Computed values

Within PET-MAD-S 1.6 (machine-learned potential), LiAg3Lu4Te8 in P-3m1 is found to have a bulk modulus K of 48 GPa.